{"formula": "CdZn2Se3", "sg": "P3m1", "case": "In substitutional on Cd (In_Cd) (site 2 of 2), 1/6 substitution", "xc": "LDA", "remark": "doubtful", "net spin moment of the cell [μB]": 0.333, "largest spin moment on one atom [μB]": 0.121}
{"formula": "Y2Sc3N5", "sg": "Immm", "case": "Si substituting for N (next to 4 Sc and 2 Y), 1 in 15", "xc": "r2SCAN", "net spin moment of the cell [μB]": 1.042, "largest spin moment on one atom [μB]": 0.207}
{"formula": "ordered MnS0.5Se0.5", "sg": "R-3m", "case": "Sb substitutional on Se (Sb_Se), 1/7 substitution", "xc": "PBE", "remark": "doubtful", "net spin moment of the cell [μB]": 0.038, "largest spin moment on one atom [μB]": 4.369}
{"formula": "B1 AlN", "case": "Pb substitutional on Al (Pb_Al), 1/27 substitution", "xc": "optB88-vdW", "net spin moment of the cell [μB]": 0.926, "largest spin moment on one atom [μB]": 0.254}
{"formula": "CdZn5O6", "sg": "P3m1", "case": "P substitutional on O (P_O) (site 4 of 6), x_P = 16.7%", "xc": "HSE06", "remark": "doubtful", "net spin moment of the cell [μB]": 0.040, "largest spin moment on one atom [μB]": 0.020}
{"formula": "CrO3", "sg": "Ama2", "case": "N substitutional on O (N_O) (site 2 of 3), x_N = 4.17%", "xc": "r2SCAN+rVV10", "net spin moment of the cell [μB]": 1, "largest spin moment on one atom [μB]": 0.544}
{"formula": "GeSi2N4", "sg": "Pm", "case": "C substitutional on N (C_N) (site 3 of 8), x_C = 12.5%", "xc": "PBE", "net spin moment of the cell [μB]": 1, "largest spin moment on one atom [μB]": 0.353}
{"formula": "PbZnO2", "sg": "P4/nmm", "case": "neutral Zn vacancy, 32-atom cell", "xc": "vdW-DF-cx", "remark": "doubtful: the moment doesn't fit the electron count, so bands are partly filled on this k-mesh", "net spin moment of the cell [μB]": 0.800, "largest spin moment on one atom [μB]": 0.084}